Relaxed structures from a DFT study of Cd on Ga's site at the Ga core of the 90° Shockley partial in GaSb (F-43m)

They can include metastable forms and reference structures, such as a clean host or a free molecule. Learned potentials proposed many of the starting structures, and made any amorphous part.

The defect in the dipole's cell (CdGa287Sb288, net moment 1 μB), relaxed in r2SCAN:
576
Lattice="21.2393 -21.3152 0.0118 23.7565 21.3152 -0.032 0 0 17.3492" pbc="T T T"
Sb 22.117 -18.208 0.012
Ga 24.592 -17.307 0.01
Sb 24.485 -14.651 0.007
Sb 16.976 -14.64 0.011
Ga 19.485 -13.751 0.013
Ga 26.949 -13.712 0.001
Sb 11.886 -11.086 0.024
Sb 19.447 -11.089 0.01
Sb 26.918 -11.072 -0.001
Ga 21.955 -10.206 0.006
Sb 29.429 -7.564 -0.006
Sb 21.989 -7.546 0.007
Ga 24.495 -6.654 0.002
Ga 31.92 -6.704 0.016
Ga 9.299 -6.581 0.022
Ga 16.988 -6.646 0.003
Sb 31.968 -4.053 0.015
Sb 17.113 -3.986 -0.004
Sb 24.617 -3.993 0.002
Sb 9.14 -3.922 0.033
Ga 4.14 -3.102 0.019
Ga 19.658 -3.114 0.001
Ga 27.125 -3.096 -0.006
Sb 20.008 -0.465 0
Ga 1.228 0.449 0.033
Sb 22.851 3.102 -0.004
Sb 38.349 3.063 0.006
Sb 15.509 3.199 -0.004
Ga 17.984 4.04 -0.002
Ga 25.375 4.01 -0.004
Ga 40.847 4.016 -0.01
Sb 33.099 6.61 0.025
Sb 18.061 6.676 0.003
Sb 25.497 6.667 -0.002
Ga 28.019 7.548 0.003
Ga 35.63 7.533 -0.004
Ga 20.545 7.558 -0.003
Sb 13.124 10.177 -0.018
Sb 20.572 10.206 0.002
Sb 28.061 10.211 0
Ga 15.609 11.041 0.025
Ga 23.058 11.106 -0.007
Ga 30.578 11.1 0.015
Sb 23.022 13.762 -0.009
Sb 30.558 13.77 -0.001
Ga 18.055 14.571 -0.015
Ga 25.515 14.657 -0.011
Sb 25.401 17.315 -0.017
Ga 20.401 18.181 -0.016
Sb 3.769 -0.443 0.094
Ga 8.559 0.502 0.063
Ga 33.073 3.916 0.07
Sb 15.584 13.678 0.067
Ga 34.467 -3.262 0.188
Ga 14.929 0.628 0.316
Sb 34.985 -0.682 0.696
Ga 12.623 0.645 1.328
Sb 37.623 -0.657 1.92
Sb 11.866 3.152 2.029
Sb 30.627 -11.099 2.143
Ga 13.215 -6.567 2.139
Sb 13.325 -3.911 2.097
Sb 31.104 -0.497 2.121
Sb 23.729 -0.443 2.149
Ga 26.279 0.462 2.092
Ga 42.511 0.47 2.14
Ga 7.016 4.074 2.13
Ga 14.287 4.127 2.129
Ga 9.415 7.588 2.096
Sb 18.387 -18.195 2.179
Ga 20.877 -17.295 2.182
Sb 20.752 -14.643 2.177
Sb 28.181 -14.607 2.155
Ga 15.66 -13.795 2.18
Ga 23.245 -13.755 2.174
Sb 15.655 -11.108 2.173
Sb 23.202 -11.1 2.17
Ga 33.127 -10.29 2.159
Ga 18.179 -10.21 2.182
Ga 25.69 -10.2 2.171
Ga 10.628 -10.142 2.194
Sb 33.116 -7.663 2.164
Sb 18.219 -7.538 2.188
Sb 25.718 -7.549 2.169
Sb 10.651 -7.443 2.178
Ga 20.745 -6.659 2.179
Ga 28.211 -6.673 2.161
Sb 5.422 -3.965 2.212
Sb 20.876 -3.995 2.183
Sb 28.307 -4.016 2.162
Ga 38.005 -3.271 2.168
Ga 30.8 -3.155 2.186
Ga 15.897 -3.084 2.185
Ga 23.399 -3.094 2.167
Ga 7.925 -3.026 2.229
Sb 16.4 -0.451 2.239
Ga 18.888 0.439 2.198
Ga 5.077 0.459 2.249
Sb 4.587 3.102 2.17
Sb 19.144 3.095 2.17
Sb 26.635 3.108 2.152
Ga 36.934 3.863 2.167
Ga 21.639 3.997 2.168
Ga 29.206 3.971 2.161
Sb 29.296 6.646 2.163
Sb 36.885 6.573 2.157
Sb 14.347 6.742 2.165
Sb 21.759 6.653 2.166
Ga 31.841 7.512 2.207
Ga 16.842 7.551 2.172
Ga 24.257 7.56 2.166
Sb 16.851 10.185 2.188
Sb 24.301 10.22 2.166
Sb 31.873 10.208 2.18
Ga 19.328 11.082 2.17
Ga 26.807 11.115 2.166
Sb 19.289 13.729 2.17
Sb 26.786 13.779 2.163
Ga 21.763 14.633 2.161
Ga 29.295 14.685 2.169
Sb 21.647 17.286 2.152
Ga 24.115 18.193 2.15
Sb 23.772 20.852 2.158
Ga 35.59 -6.817 2.275
Sb 34.287 3.012 2.292
Sb 35.562 -4.186 2.375
Sb 7.664 -0.352 2.396
Ga 33.549 0.446 2.611
Sb 12.668 -0.395 3.863
Ga 12.111 -3.005 4.247
Sb 41.224 -0.466 4.245
Ga 29.872 0.449 4.242
Ga 38.652 0.452 4.202
Ga 10.669 4.111 4.222
Sb 16.972 -14.654 4.343
Sb 24.48 -14.656 4.343
Ga 19.483 -13.764 4.344
Ga 26.954 -13.759 4.339
Sb 19.451 -11.104 4.343
Sb 26.906 -11.116 4.336
Ga 29.389 -10.253 4.318
Ga 14.407 -10.181 4.347
Ga 21.958 -10.216 4.34
Sb 21.995 -7.558 4.339
Sb 29.384 -7.62 4.328
Sb 14.435 -7.499 4.331
Ga 31.883 -6.85 4.332
Ga 24.495 -6.655 4.336
Sb 31.885 -4.233 4.329
Sb 24.617 -3.999 4.331
Sb 9.417 -3.779 4.348
Ga 27.119 -3.106 4.327
Sb 27.385 -0.451 4.302
Ga 1.244 0.458 4.329
Sb 15.435 3.092 4.277
Sb 22.866 3.104 4.332
Sb 38.317 3.096 4.32
Sb 8.201 3.23 4.32
Ga 17.92 3.978 4.333
Ga 25.392 4.007 4.323
Ga 40.842 4.002 4.307
Sb 18.032 6.633 4.34
Sb 10.651 6.739 4.252
Sb 25.514 6.671 4.328
Ga 20.521 7.528 4.333
Ga 35.629 7.513 4.337
Ga 13.127 7.592 4.332
Ga 28.037 7.564 4.327
Sb 13.118 10.216 4.338
Sb 20.558 10.181 4.334
Sb 28.089 10.237 4.328
Ga 23.043 11.09 4.335
Ga 30.613 11.15 4.337
Sb 23.009 13.747 4.332
Sb 30.624 13.838 4.329
Ga 18.054 14.593 4.348
Ga 25.5 14.64 4.328
Sb 25.368 17.295 4.327
Ga 20.407 18.198 4.316
Sb 22.124 -18.205 4.35
Ga 24.599 -17.304 4.352
Sb 11.885 -11.102 4.355
Ga 16.975 -6.62 4.364
Ga 9.395 -6.49 4.354
Sb 39.215 -4.074 4.363
Sb 17.097 -3.949 4.389
Ga 4.093 -3.119 4.363
Ga 19.654 -3.092 4.363
Sb 3.749 -0.458 4.351
Sb 19.989 -0.441 4.418
Ga 15.148 0.42 4.385
Ga 22.537 0.454 4.357
Sb 30.434 3.065 4.357
Sb 33.092 6.597 4.407
Ga 15.619 11.027 4.365
Sb 15.603 13.655 4.406
Ga 34.293 -3.288 4.541
Ga 33.055 3.901 4.467
Ga 8.78 0.657 4.669
Sb 33.803 -0.694 5.065
Ga 11.067 0.638 5.678
Sb 31.154 -0.669 6.261
Sb 37.664 -0.504 6.434
Ga 42.488 0.453 6.419
Sb 11.815 3.131 6.365
Ga 9.424 7.576 6.441
Sb 18.358 -18.209 6.513
Ga 20.855 -17.311 6.517
Sb 20.74 -14.655 6.517
Sb 28.185 -14.611 6.519
Ga 15.71 -13.755 6.517
Ga 23.235 -13.769 6.514
Sb 15.686 -11.089 6.507
Sb 23.193 -11.113 6.511
Sb 30.63 -11.103 6.486
Ga 33.118 -10.256 6.519
Ga 10.627 -10.162 6.524
Ga 18.205 -10.205 6.513
Ga 25.679 -10.215 6.501
Sb 25.701 -7.567 6.505
Sb 33.11 -7.628 6.529
Sb 10.638 -7.466 6.524
Sb 18.245 -7.544 6.511
Ga 20.766 -6.661 6.51
Ga 28.194 -6.71 6.499
Ga 13.179 -6.558 6.5
Sb 28.261 -4.066 6.501
Sb 5.429 -3.999 6.511
Sb 20.905 -4.004 6.511
Sb 13.225 -3.865 6.507
Ga 30.748 -3.27 6.478
Ga 37.96 -3.17 6.509
Ga 7.932 -3.052 6.5
Ga 23.424 -3.098 6.507
Sb 23.754 -0.45 6.514
Ga 26.26 0.48 6.493
Sb 4.593 3.114 6.508
Sb 19.123 3.087 6.505
Sb 26.617 3.123 6.503
Ga 14.299 3.997 6.46
Ga 21.633 3.985 6.497
Ga 29.167 4.009 6.496
Ga 37.038 3.991 6.527
Ga 7.039 4.068 6.516
Sb 14.327 6.647 6.481
Sb 21.754 6.646 6.501
Sb 29.28 6.672 6.506
Sb 36.951 6.658 6.504
Ga 16.813 7.519 6.509
Ga 24.257 7.546 6.497
Ga 31.818 7.55 6.542
Sb 16.841 10.162 6.532
Sb 24.3 10.206 6.499
Sb 31.862 10.231 6.517
Ga 19.323 11.055 6.503
Ga 26.806 11.098 6.498
Sb 19.297 13.7 6.501
Sb 26.777 13.76 6.494
Ga 21.761 14.64 6.498
Ga 29.284 14.656 6.492
Sb 21.648 17.299 6.492
Ga 24.117 18.204 6.494
Sb 23.794 20.866 6.463
Ga 35.597 -6.805 6.58
Sb 35.566 -4.174 6.648
Ga 15.824 -3.016 6.559
Sb 7.333 -0.434 6.602
Ga 18.675 0.445 6.578
Ga 4.853 0.452 6.553
Sb 34.518 3.063 6.637
Sb 16.073 -0.354 6.731
Ga 35.238 0.491 6.946
Sb 11.065 -0.415 8.193
Ga 30.139 0.453 8.543
Sb 14.453 -7.52 8.646
Ga 11.717 -3.007 8.559
Sb 27.555 -0.453 8.594
Sb 41.381 -0.469 8.626
Ga 38.899 0.436 8.555
Sb 30.472 3.096 8.637
Ga 10.683 4.082 8.551
Sb 10.645 6.711 8.606
Ga 13.13 7.55 8.646
Sb 22.117 -18.209 8.686
Ga 24.592 -17.309 8.683
Sb 24.487 -14.653 8.681
Sb 16.979 -14.65 8.687
Ga 19.487 -13.756 8.688
Ga 26.951 -13.714 8.672
Sb 11.884 -11.092 8.699
Sb 19.453 -11.096 8.686
Sb 26.92 -11.073 8.672
Ga 14.412 -10.197 8.672
Ga 21.96 -10.21 8.681
Ga 29.411 -10.207 8.653
Sb 21.997 -7.551 8.682
Sb 29.429 -7.563 8.669
Ga 16.992 -6.651 8.677
Ga 24.501 -6.653 8.677
Ga 31.92 -6.703 8.69
Ga 9.31 -6.616 8.696
Sb 31.968 -4.052 8.69
Sb 39.201 -4.104 8.655
Sb 9.213 -3.951 8.698
Sb 17.12 -3.989 8.671
Sb 24.631 -3.993 8.676
Ga 4.15 -3.103 8.695
Ga 19.669 -3.111 8.675
Ga 27.136 -3.095 8.668
Sb 20.011 -0.462 8.674
Ga 1.224 0.448 8.706
Ga 8.594 0.429 8.742
Ga 22.523 0.457 8.658
Sb 8.263 3.109 8.654
Sb 22.853 3.104 8.671
Sb 38.347 3.063 8.681
Sb 15.513 3.227 8.671
Ga 33.073 3.915 8.745
Ga 17.991 4.05 8.673
Ga 25.377 4.012 8.671
Ga 40.847 4.009 8.665
Sb 33.098 6.609 8.7
Sb 18.064 6.683 8.678
Sb 25.498 6.669 8.673
Ga 35.629 7.528 8.671
Ga 20.547 7.562 8.671
Ga 28.021 7.551 8.678
Sb 13.124 10.178 8.656
Sb 20.573 10.209 8.676
Sb 28.064 10.215 8.675
Ga 15.607 11.042 8.699
Ga 23.059 11.108 8.668
Ga 30.582 11.103 8.689
Sb 15.582 13.679 8.741
Sb 23.023 13.763 8.666
Sb 30.559 13.773 8.673
Ga 18.053 14.571 8.66
Ga 25.515 14.656 8.664
Sb 25.408 17.314 8.657
Ga 20.394 18.181 8.659
Sb 3.765 -0.448 8.768
Ga 34.466 -3.261 8.863
Ga 14.947 0.664 9.006
Sb 34.984 -0.682 9.371
Ga 12.656 0.655 10.005
Sb 37.622 -0.657 10.595
Sb 13.237 -3.858 10.665
Sb 11.874 3.149 10.692
Sb 28.185 -14.615 10.821
Ga 23.245 -13.756 10.846
Sb 15.66 -11.12 10.843
Sb 23.205 -11.101 10.846
Sb 30.627 -11.098 10.817
Ga 33.127 -10.289 10.832
Ga 25.691 -10.199 10.843
Sb 33.115 -7.663 10.839
Sb 25.72 -7.548 10.844
Ga 20.752 -6.662 10.85
Ga 28.213 -6.672 10.836
Ga 13.184 -6.55 10.775
Sb 20.893 -3.999 10.848
Sb 28.31 -4.015 10.839
Ga 38.002 -3.272 10.844
Ga 15.87 -3.053 10.816
Ga 23.411 -3.093 10.837
Sb 31.104 -0.496 10.797
Sb 23.733 -0.442 10.823
Ga 26.281 0.463 10.766
Ga 42.509 0.469 10.814
Sb 4.59 3.102 10.84
Sb 19.146 3.098 10.844
Sb 26.636 3.109 10.827
Ga 36.933 3.862 10.843
Ga 21.642 3.999 10.843
Ga 29.206 3.971 10.836
Ga 7.023 4.063 10.786
Ga 14.286 4.139 10.807
Sb 29.296 6.646 10.838
Sb 36.885 6.571 10.834
Sb 21.761 6.655 10.841
Sb 14.349 6.75 10.84
Ga 9.414 7.589 10.767
Ga 16.844 7.556 10.848
Ga 24.259 7.562 10.841
Sb 24.303 10.222 10.841
Ga 19.328 11.084 10.845
Ga 26.809 11.117 10.841
Sb 19.289 13.731 10.844
Sb 26.789 13.781 10.837
Ga 21.763 14.634 10.835
Ga 29.298 14.685 10.847
Sb 21.645 17.287 10.823
Ga 24.113 18.192 10.819
Sb 23.769 20.85 10.83
Sb 18.386 -18.197 10.854
Ga 20.876 -17.296 10.855
Sb 20.753 -14.645 10.852
Ga 15.662 -13.804 10.853
Ga 10.627 -10.154 10.872
Ga 18.183 -10.216 10.854
Sb 10.639 -7.457 10.862
Sb 18.226 -7.544 10.858
Sb 5.456 -3.964 10.875
Ga 30.802 -3.154 10.863
Ga 7.972 -3.026 10.92
Sb 16.409 -0.434 10.914
Ga 18.901 0.442 10.875
Ga 5.073 0.457 10.918
Ga 31.841 7.512 10.882
Sb 16.853 10.188 10.862
Sb 31.871 10.207 10.857
Ga 35.589 -6.817 10.95
Sb 34.287 3.012 10.968
Sb 35.56 -4.186 11.051
Sb 7.66 -0.36 11.074
Ga 33.549 0.446 11.287
Sb 12.657 -0.377 12.54
Ga 12.112 -2.993 12.896
Sb 41.225 -0.467 12.92
Ga 29.872 0.45 12.917
Ga 38.652 0.452 12.877
Ga 10.662 4.107 12.883
Sb 10.651 6.738 12.924
Sb 22.123 -18.204 13.022
Ga 24.597 -17.302 13.019
Sb 16.972 -14.655 13.019
Sb 24.479 -14.654 13.015
Ga 19.484 -13.764 13.018
Ga 26.954 -13.758 13.003
Sb 11.885 -11.099 13.035
Sb 19.451 -11.104 13.018
Sb 26.906 -11.115 13.007
Ga 29.389 -10.253 12.992
Ga 14.406 -10.172 12.998
Ga 21.958 -10.216 13.014
Sb 21.995 -7.558 13.014
Sb 29.384 -7.62 13.004
Sb 14.43 -7.487 12.969
Ga 31.884 -6.85 13.008
Ga 24.495 -6.655 13.009
Ga 16.972 -6.618 13.021
Ga 9.396 -6.484 13.043
Sb 31.885 -4.233 13.006
Sb 39.215 -4.074 13.037
Sb 24.617 -3.999 13.006
Sb 17.098 -3.947 13.013
Ga 4.097 -3.117 13.021
Ga 19.655 -3.092 13.008
Ga 27.118 -3.106 13.003
Sb 3.747 -0.457 13.02
Sb 27.385 -0.451 12.977
Ga 1.242 0.459 12.999
Ga 22.541 0.454 13.031
Sb 15.437 3.095 12.95
Sb 22.867 3.105 13.007
Sb 30.434 3.066 13.033
Sb 38.318 3.096 12.996
Sb 8.189 3.237 12.989
Ga 17.922 3.979 13.007
Ga 25.393 4.008 12.998
Ga 40.843 4.002 12.983
Sb 18.033 6.634 13.015
Sb 25.514 6.672 13.003
Ga 20.521 7.529 13.008
Ga 35.629 7.515 13.014
Ga 13.127 7.593 13.008
Ga 28.037 7.565 13.002
Sb 13.118 10.218 13.013
Sb 20.558 10.182 13.008
Sb 28.089 10.238 13.004
Ga 15.619 11.028 13.04
Ga 23.044 11.091 13.009
Ga 30.613 11.152 13.016
Sb 23.01 13.747 13.005
Sb 30.626 13.84 13.008
Ga 18.054 14.593 13.022
Ga 25.501 14.64 13.002
Sb 25.372 17.296 12.989
Ga 20.407 18.198 12.989
Sb 9.423 -3.775 13.055
Sb 19.996 -0.443 13.092
Ga 15.143 0.423 13.061
Ga 33.055 3.902 13.142
Sb 33.092 6.598 13.083
Sb 15.603 13.655 13.081
Ga 34.293 -3.288 13.218
Ga 8.759 0.666 13.338
Sb 33.803 -0.694 13.742
Ga 11.041 0.672 14.336
Sb 31.152 -0.669 14.936
Sb 11.822 3.153 15.033
Ga 13.203 -6.545 15.145
Sb 13.306 -3.879 15.091
Sb 37.665 -0.504 15.11
Ga 42.491 0.454 15.094
Ga 14.31 4.001 15.136
Ga 9.425 7.574 15.114
Sb 23.798 20.868 15.137
Sb 18.36 -18.207 15.188
Ga 20.857 -17.309 15.191
Sb 20.74 -14.653 15.192
Sb 28.179 -14.596 15.189
Ga 23.235 -13.768 15.188
Ga 15.708 -13.743 15.187
Sb 15.678 -11.074 15.172
Sb 23.191 -11.112 15.187
Sb 30.631 -11.103 15.16
Ga 33.119 -10.256 15.194
Ga 18.2 -10.198 15.183
Ga 25.679 -10.217 15.175
Ga 10.629 -10.145 15.204
Sb 25.699 -7.568 15.18
Sb 33.111 -7.629 15.204
Sb 18.237 -7.537 15.18
Sb 10.65 -7.445 15.208
Ga 20.759 -6.658 15.18
Ga 28.192 -6.71 15.174
Sb 28.257 -4.066 15.178
Sb 5.402 -3.997 15.176
Sb 20.889 -4 15.176
Ga 30.745 -3.27 15.154
Ga 37.963 -3.17 15.185
Ga 7.896 -3.051 15.196
Ga 23.412 -3.1 15.177
Ga 15.854 -3.041 15.188
Sb 23.753 -0.451 15.19
Ga 4.847 0.459 15.222
Ga 26.259 0.48 15.168
Sb 4.583 3.119 15.179
Sb 19.123 3.084 15.179
Sb 26.616 3.123 15.178
Ga 21.632 3.984 15.172
Ga 29.167 4.009 15.171
Ga 37.04 3.992 15.202
Ga 7.024 4.089 15.179
Sb 21.754 6.645 15.176
Sb 14.33 6.651 15.157
Sb 29.281 6.673 15.181
Sb 36.952 6.661 15.179
Ga 16.816 7.521 15.184
Ga 24.256 7.545 15.172
Ga 31.819 7.553 15.218
Sb 16.842 10.163 15.206
Sb 24.299 10.206 15.174
Sb 31.865 10.235 15.193
Ga 19.325 11.056 15.177
Ga 26.804 11.097 15.173
Sb 19.299 13.701 15.175
Sb 26.776 13.759 15.169
Ga 21.763 14.641 15.171
Ga 29.282 14.658 15.171
Sb 21.652 17.3 15.163
Ga 24.123 18.205 15.162
Ga 35.598 -6.805 15.255
Sb 35.568 -4.174 15.324
Sb 7.321 -0.425 15.278
Ga 18.674 0.441 15.251
Sb 34.52 3.064 15.312
Sb 16.079 -0.375 15.394
Ga 35.239 0.491 15.621
Sb 10.987 -0.324 16.846
Ga 38.902 0.436 17.229
Ga 30.137 0.453 17.218
Ga 10.685 4.077 17.229
Ga 14.412 -10.184 17.345
Ga 29.412 -10.209 17.328
Sb 14.449 -7.508 17.318
Sb 39.206 -4.103 17.329
Cd 11.793 -3.008 17.269
Sb 27.553 -0.454 17.269
Sb 41.384 -0.468 17.301
Ga 22.519 0.454 17.333
Sb 30.472 3.095 17.311
Sb 8.239 3.16 17.328
Sb 10.643 6.71 17.281
Ga 13.129 7.547 17.321
